Computed values

| Compound | Symmetry | System | Method | Remark | Magnetic moment per atom [μB/atom] |
|---|---|---|---|---|---|
| WMnBa₂O₆ | I4/mmm | - | PBEsol | not the ground state | 0.5 |
| Fe₉PdMn₂ | P4/mmm | - | r2SCAN | - | 2.3 |
| RhCo3Ni2Pt6 | I4/mmm | - | HISS | doubtful: the cell isn't fully relaxed | 1.1 |
| Al₅Cu₄Mn | P4/mmm | - | rSCAN | - | 0.2 |
| Ga₂PdCo₂IrMn₂ | P4̄m2 | +1.2% biaxial strain in the (001) plane | BEEF-vdW | - | 1.1 |
| SnFeLaBaO₆ | Pc | on the lattice of SrLaFeSnO6 | CAM-B3LYP | - | 0.5 |
| Hf2MnSe3S3 | Cm | - | PBEsol | - | 0.3 |
| PuB₆ | P4/mmm | - | TASK | - | 0.0 |
| SnCr₂CoO₆ | R3 | on the lattice of MnCr2SnO6 | BEEF-vdW | - | 0.3 |
| PbAl₂MnO₆ | R3 | - | GAM | not the ground state | 0.3 |
| RbKMoCl4Br2 | C2 | +2.4% uniaxial strain along [001] | HISS | - | 0.2 |
| NiCO₅ | P1 | spins parallel | r²SCAN+rVV10 | - | 0.3 |